First-principles data

At the HSE06 under pressure (with r2SCAN+rVV10's cells and pressures) level, rhombohedral AuCs5As2 (R-3m, rhombohedral) shows a HSE06 gap's slope with the logarithm of the volume of 1.78 eV.

According to HSE06 under pressure (with r2SCAN+rVV10's cells and pressures), cubic ScTl2NaBr6 (Fm-3m, cubic) has a HSE06 gap's slope with the logarithm of the volume of 0.13 eV and a least direct HSE06 gap's slope with the logarithm of the volume of -0.19 eV.

At the HSE06, on r2SCAN's cells level, monoclinic Ba3P2Se8 (C2, monoclinic) shows a HSE06 gap's slope with the logarithm of the volume of 3.38 eV and a HSE06 gap's slope with pressure of -112.0 meV per GPa.

According to HSE06 under pressure (with r2SCAN's cells and pressures), tetragonal NbAgRb2S4 (I-4, tetragonal) has a HSE06 gap's slope with the logarithm of the volume of 2.39 eV and a least direct HSE06 gap's slope with the logarithm of the volume of 2.52 eV.

According to HSE06, on r2SCAN's cells, orthorhombic Ga2SrS4 (Fddd, orthorhombic) has a HSE06 gap's slope with the logarithm of the volume of 0.42 eV and a slope of the HSE06 band gap with pressure of -10 meV per GPa.

At the HSE06 under pressure (with r2SCAN's cells and pressures) level, triclinic AgLiAs2S4 (P1, triclinic) shows a HSE06 gap's slope with the logarithm of the volume of 3.46 eV and a least direct HSE06 gap's slope with the logarithm of the volume of 3.43 eV.

According to HSE06 under pressure (with r2SCAN's cells and pressures), TlCuZrSe3 (Cmcm) has a HSE06 gap's slope with the logarithm of the volume of 0.21 eV, a least direct HSE06 gap's slope with the logarithm of the volume of 0.22 eV and a size of the slope of the HSE06 band gap with the logarithm of the volume of 0.21 eV.

According to HSE06 under pressure (with r2SCAN's cells and pressures), cubic Sr3PCl3 (Pm-3m, cubic) has a HSE06 gap's slope with the logarithm of the volume of 2.50 eV and a least direct HSE06 gap's slope with the logarithm of the volume of 2.50 eV.

According to HSE06 under pressure (with r2SCAN's cells and pressures), rhombohedral Sr2Na2NCl3 (R-3m, rhombohedral) has a HSE06 gap's slope with the logarithm of the volume of -4.34 eV and a least direct HSE06 gap's slope with the logarithm of the volume of -4.46 eV.

According to HSE06 under pressure (with r2SCAN+rVV10's cells and pressures), vacancy-ordered double perovskite Cs2TeI6 has a HSE06 gap's slope with the logarithm of the volume of 2.69 eV and a least direct HSE06 gap's slope with the logarithm of the volume of 1.51 eV.

According to HSE06 under pressure (with r2SCAN's cells and pressures), tetragonal HgCa2As2 (I4/mmm, tetragonal) has a HSE06 gap's slope with the logarithm of the volume of 4.13 eV and a least direct HSE06 gap's slope with the logarithm of the volume of -0.55 eV.

At the HSE06 under pressure (with r2SCAN's cells and pressures) level, rhombohedral ordered Cs1.5Li1.5As (R-3m, rhombohedral) shows a HSE06 gap's slope with the logarithm of the volume of -3.31 eV and a least direct HSE06 gap's slope with the logarithm of the volume of -3.64 eV.